Simulation summary

- wurtzite GaN with Mg on 16.7% of the cation sites and Zr on 16.7% of the cation sites, (0001) film at +2% biaxial strain, one quasi-random Ga32Mg8Zr8N48 cell: LDA (remark: the same calculation in r2SCAN+rVV10 missed its lab check) ε_xx^∞ (x ⊥ c) 6.27, electronic contribution-only relative permittivity ε_∞,33, 3 ∥ c 6.43
- single gas-phase pair of neutral Si and Nb atoms, lowest electronic state found, relative to the separate atoms: scalar-relativistic ωB97M-V (remark: not checked against measurements) interatomic potential energy U(r) at r = 1.1 Å 68.37 eV, interatomic potential energy U(r) at r = 1.2 Å 43.03 eV, interatomic potential energy U(r) at r = 1.3 Å 26.90 eV, interatomic potential energy U(r) at r = 1.4 Å 16.56 eV, interatomic potential energy U(r) at r = 1.5 Å 9.818 eV, interatomic potential energy U(r) at r = 1.6 Å 5.182 eV
- Pca2₁ ZrO2 with 3.12% Y on cation sites and 1.56% F on anion sites, stress-free, one quasi-random Zr31YO63F cell, lowest unconstrained path found for polarization reversal in 32 formula units: HSE06 on r²SCAN+rVV10 geometries computed band gap E_g (at the transition state) 5.80 eV
- α-quartz silica, N dopant on an O site next to a B dopant on a Si site (NO–BSi), charge +1, C1 symmetry: HSE06 at r²SCAN's lattice average distance between the defect B atom and 2 neighboring O atoms 1.325 Å, N-O bond distance at the defect site 1.324 Å
- third transition state in the aqueous cleavage of the Si-O bond of Si(OSiH3)2(OH)-OSiH3 (a cluster model of SiO2) by water (helped by NH4⁺), 3 further explicit waters, etchant at 1 mol/L, associative path; at this point: Si-O breaks: ωB97M-V/SMD//B3LYP-D4 Wiberg bond order between the central Si and the leaving O 0.24, q_IAO(central Si) 1.88 e, IAO partial charge of the leaving oxygen atom -0.86 e
- bare Ru(0001), trichloro(cyclopentadienyl)hafnium adsorbed, 1.01 nm² cell, gas at 10 Pa: transition-state theory on optB88-vdW//r²SCAN+rVV10 (remark: not checked against measurements; the adsorbed molecule has a nearly broken bond) log10 of the equilibrium fractional coverage by the intact molecule at 250 °C, ignoring reactions 0.0
- gaseous GeOI2, name: diiodooxogermanium: B2GP-PLYP-D3(BJ)//ωB97X-D3(BJ) (remark: not checked against measurements) ionization energy (adiabatic) 9.62 eV, adiabatic electron affinity 2.61 eV
- clean amorphous InGaZnO4 surface, O atom (bonded to C and Si; O-C 1.42 Å, O-Si 1.64 Å) of intact adsorbed Si(OEt)4, coverage 0.86 per nm²: r²SCAN ΔSCF on r²SCAN+rVV10 geometries (remark: its lab check passed, but had no case like this; one small patch, and a learned potential made the glass; at best metastable, as a reacted form is lower) BE(O 1s) relative to E_vac of the surface prior to adsorption (single-line experimental calibration) 537.62 eV, O 1s core-level shift with respect to the substrate line 1.58 eV, initial-state contribution to the O 1s core-level shift relative to the substrate peak 0.05 eV, final-state contribution to the O 1s core-level shift relative to the substrate peak 1.53 eV
- the reaction HCOOH* → HCO* + OH* on Rh(111) precovered with 9.9 CO per nm², 1.01 nm² cell: harmonic transition-state theory on RPBE//rev-vdW-DF2 (remark: the barrier may be too high, as the path starts above the reactants' lowest state; the reactant is unbound in this method, so this means little) log10 of the forward rate coefficient in s⁻¹ at 200 °C -8.2, log10 of the forward rate coefficient in s⁻¹ at 300 °C -4.7, log10 of the forward rate coefficient in s⁻¹ at 400 °C -2.2
- Cu(111): SiHOC(CH3)(CHC(CH3)(O))* -> SiOC(CH3)(CHC(CH3)(O))* + H*: r²SCAN+rVV10//rev-vdW-DF2 (remark: not checked against measurements) surface reaction energy ΔE, each adsorbate in its own cell 0.15 eV
- gas-phase dissociative electron attachment e⁻ + nPrNH2 → NH2CH2CH2 + CH3⁻, parent molecule: propylamine: PBE0-D3(BJ)//ωB97X-D3(BJ) (remark: not checked against measurements) reaction threshold energy from thermochemistry at 0 K 3.76 eV
- O-covered CoAl(110) surface with Al/Co termination (atomic O adlayer), 0.91 nm² cell: rev-vdW-DF2 (remark: the surface itself rearranges; at best metastable in rev-vdW-DF2; the program warned about an electronic state; may be far too high, as forms that rebuild the surface were set aside) WF at 15.4 per nm² 5.39 eV, mean Bader partial charge summed over each adsorbate, at 15.4 adsorbates per square nanometer -1.50 e
- Hf0.5Zr0.5O2:Lu (Pca2₁, 6.25% cation-site substitution, 1.56% of O sites vacant for charge balance), (001) film at -2% biaxial strain, one quasi-random Hf15Zr15Lu2O63 cell: r²SCAN+rVV10 effective number of nearest neighbors of O 3.4, d_mean(O), bond length 2.122 Å
- In4AsP3 in P-43m, interstitial Na, an ordered alloy: DD-RSH-CAM + a hydrogenic model with r²SCAN's band mass (remark: a lower state may be missing; this method missed its lab check) trap level E_t − E_v (0/+) 1.18 eV, trap depth E_c − E_t (0/+) 0.00 eV
- the gas-phase dissociation GeH(OH)2 → GeH(OH) + OH: CCSD(T)//ωB97X-D3(BJ) (remark: not checked against measurements) BDE at 0 K 2.74 eV
- the gas-phase ligand exchange SiH2I2 + Al(CH3)3 → SiHI2CH3 + AlH(CH3)2: PW6B95-D3(BJ)//ωB97X-D3(BJ) (remark: not checked against measurements) Δ‡H at 298 K (singlet PES, referenced to separated reactants) 51.6 kJ/mol
- amorphous In-Ga-Zn oxide (In:Ga:Zn = 2:1:2), O atom (neighbours Zn at 1.93 Å (which has 4 O), In at 2.09 Å (5 O), In at 2.14 Å (6 O); 2.01 Å from the defect) at an O vacancy (charge +2; the missing O was bonded to 2 In and 2 Zn; nearest metals Zn at 1.8 Å, In at 2.3 Å, Zn at 2.9 Å, In at 2.9 Å and Zn at 3.2 Å), 1 eV broadening, energy scale calibrated to ZnO's measured peak: r²SCAN with half a core hole (remark: such values missed their lab check; a learned potential made the glass) O K-edge absorption onset at a cross section of 0.25 Mb 530.70 eV, absorption-weighted mean photon energy ⟨E⟩ at the O K edge from 528 to 548 eV 538.35 eV, O K-edge NEXAFS peak position (1st of 6) 532.1 eV, energy of the 2nd of 6 peaks in the O K-edge XANES 533.7 eV, O K-edge photoabsorption peak location (no. 3 of 6) 537.3 eV, location of the 4th of 6 maxima in the O K-edge absorption cross-section 539.0 eV
- amorphous In-Ga-Zn-O (In:Ga:Zn = 5:1:6), 90 O atoms, defect-free, quenched sample 1: r²SCAN (remark: not checked against measurements; a learned potential made the glass) average initial-state O 1s binding energy shift of the 4 atoms bonded to 1 Ga and 3 Zn, relative to the average over all O atoms 0.57 eV, average initial-state O 1s binding energy shift of the 3 atoms bonded to 2 In and 1 Ga, relative to the average over all O atoms 0.01 eV, mean deviation of the initial-state 1s binding energy from the all-oxygen average for the 4 oxygen atoms bonded to 2 In, 1 Ga and 1 Zn 0.17 eV, average initial-state O 1s binding energy shift of the 6 atoms bonded to 2 In and 1 Zn, relative to the average over all O atoms -0.28 eV, average initial-state O 1s binding energy shift of the 18 atoms bonded to 2 In and 2 Zn, relative to the average over all O atoms -0.05 eV, average initial-state O 1s binding energy shift of the 15 atoms bonded to 3 In and 1 Zn, relative to the average over all O atoms -0.07 eV
- amorphous Ga-Zn oxide (Ga:Zn = 5:1), Ga atom (neighbours O at 1.82, 1.87, 1.92 and 1.98 Å; nearest metal Ga at 2.84 Å; 1.67 Å from the defect) at an O vacancy (charge +1; the missing O was bonded to 3 Ga; nearest metals Ga at 1.7 Å, Ga at 1.7 Å, Ga at 1.9 Å, Ga at 3.2 Å and Zn at 3.3 Å): r²SCAN (remark: a learned potential made the glass; this form is never the stable one in HSE06) l = 0 component of the spin population in the atom's PAW augmentation sphere 0.031 electrons, α minus β p-electron population in the atom's PAW sphere 0.030 electrons, d-orbital spin population in the atom's PAW sphere 0.013 electrons
- single gas-phase pair of neutral Kr and Os atoms, lowest electronic state found: scalar-relativistic r²SCAN gap from the lowest to the next electron configuration found with the atoms 0.35 Å apart 0.03 eV, gap from the lowest to the next electron configuration found with the atoms 0.9 Å apart 0.99 eV, gap from the lowest to the next electron configuration found with the atoms 1 Å apart 0.09 eV, gap from the lowest to the next electron configuration found with the atoms 1.1 Å apart 0.92 eV, gap from the lowest to the next electron configuration found with the atoms 1.2 Å apart 0.94 eV, gap from the lowest to the next electron configuration found with the atoms 1.3 Å apart 0.97 eV
- bare W(110) surface, reaction Ru(dmbd)(CO)3 → C9H9O3Ru* + H* (by C-H scission; Ru(dmbd)(CO)3 = tricarbonyl(2,3-dimethylbutadiene)ruthenium), 1.13 nm² cell: rev-vdW-DF2//r²SCAN+rVV10 (remark: not checked against measurements) E(adsorbed products) − E(separated reactants) -4.99 eV
- gas-phase dissociative electron attachment e⁻ + InMe2(iPr) → InMe(iPr)⁻ + CH3: B2GP-PLYP-D3(BJ)//ωB97X-D3(BJ) (remark: not checked against measurements) reaction threshold energy from thermochemistry at 0 K 1.32 eV
- clean C54-TiSi2(001), F atom (bonded to Si and Ti of the surface) of reacted WF6 (split into F4W (on Si and Ti), F (on Si and Ti) and F (on Ti)), coverage 0.64 per nm²: r²SCAN+rVV10 (remark: the thin slab distorts; the surface is metastable, as it has a lower form; other products may be lower) F–Si(surf) bond length 1.72 Å, F–Ti(surf) bond length 2.20 Å, perpendicular height above the outermost heavy atom of the adsorbate-free substrate 1.1 Å
- single gas-phase pair of neutral Na and Au atoms, lowest electronic state found, the interaction energy over the bare nuclei's repulsion: scalar-relativistic r²SCAN (remark: not checked against measurements) interatomic screening function at 0.6 Å separation 0.0347, interatomic screening function at 0.7 Å separation 0.0238, interatomic screening function at 0.8 Å separation 0.0167, interatomic screening function at 0.9 Å separation 0.0118, interatomic screening function at 1 Å separation 0.00844, interatomic screening function at 1.1 Å separation 0.00600